Simulation summary

| compound | symmetry | system | theory | remark | room-temperature resistivity [micro-ohm cm] | expt. |
|---|---|---|---|---|---|---|
| Mg₄ZrAg | P4/mmm | - | PBEsol | doubtful | 14.3 | - |
| Hf₃NbC₂Si₂ | P3m1 | - | PBEsol | - | 34.8 | - |
| W₂MoSi | Ama2 | keeping the V₂MoSi lattice | r2SCAN | - | 9.2 | - |
| ScCoNiB2 | I-4m2 | - | PBEsol | - | 8.6 | - |
| HfNb3C2N2 | P3m1 | - | r2SCAN | - | 70.9 | - |
| Ta3Mo | P4/nmm | - | PBEsol | - | 12.9 | - |
| IrNiCu₂ | P4mm | - | r2SCAN | - | 18.5 | - |
| LaCuP | I4₁md | keeping the LaRhP lattice | PBEsol | - | 73.5 | - |
| Hf₂SnAs₃ | P4̄m2 | keeping the Hf₂GeAs₃ lattice | r2SCAN | - | 24.7 | - |
| HfNi₂Si₂ | I4/mmm | +1% uniaxial deformation along [001] | r2SCAN | - | 12.1 | - |
| L12 ZrPt3 | Pm-3m | - | PBEsol | - | 10.3 | - |
| VSi2 | Fddd | - | PBEsol | - | 24.0 | VSi2 (hexagonal, P6222): resistivity = 66 μΩ cm |
| Pt3Au | P-6m2 | - | PBEsol | - | 15.2 | - |
| HfRh4Zn2Al | P4/mmm | - | r2SCAN | - | 7.6 | - |
| V₄MoAl | P4/mmm | - | PBEsol | - | 30.0 | - |
| YPdGe₂ | R3̄m | - | PBEsol | - | 25.3 | - |